First-principles data

formula, case, method, remark, "upper-bound log10 k(p→∞) at 200 °C, with k in s⁻¹", "upper-bound log10 k(p→∞) at 300 °C, with k in s⁻¹", "upper-bound log10 k(p→∞) at 400 °C, with k in s⁻¹"
gas-phase reaction TeMe(hmds) → TeMe + hmds, hmds: bis(trimethylsilyl)amido, a collision-limit estimate on r2SCAN-D4//PBE0-D3(BJ), not checked against measurements; spin-orbit coupling is treated only roughly, -3.7, 0.4, 3.2
gas-phase reaction W(CO)5(PH3) → W(CO)5 + PH3, -, a collision-limit estimate on ωB97M(2)//PBE0-D3(BJ), not checked against measurements, -1.0, 2.4, 4.7
gas-phase reaction ReCp(CO)2(N2) → ReCp(CO)(N2) + CO, -, a collision-limit estimate on r2SCAN-D4//PBE0-D3(BJ), not checked against measurements; a ground state's spin is unsure, -14.9, -9.1, -5.1
the gas-phase reaction Sc(acac)3 → Sc(acac)2 + acac, acac: acetylacetonato, a collision-limit estimate on ωB97M(2)//PBE0-D3(BJ), not checked against measurements; the functionals disagree widely, -34.4, -24.7, -18.0
gas-phase reaction IrCp(CO)(thf) → IrCp(CO) + THF, thf: tetrahydrofuran, a collision-limit estimate on ωB97M-V//PBE0-D3(BJ), not checked against measurements; a ground state's spin is unsure, 7.8, 9.8, 11.3
the gas-phase reaction Ru(MeCp)2 → Ru(MeCp) + MeCp, -, a collision-limit estimate on r2SCAN-D4//PBE0-D3(BJ), not checked against measurements, -40.1, -29.3, -21.7
gas-phase reaction WCl5(PMe3) → WCl5 + PMe3, -, a collision-limit estimate on r2SCAN-D4//PBE0-D3(BJ), not checked against measurements; spin-orbit coupling is treated only roughly, 2.6, 5.3, 7.2
gas-phase reaction NbF4(NHtBu) → NbF4 + NHtBu, -, a collision-limit estimate on r2SCAN-D4//PBE0-D3(BJ), not checked against measurements, -15.4, -9.2, -4.8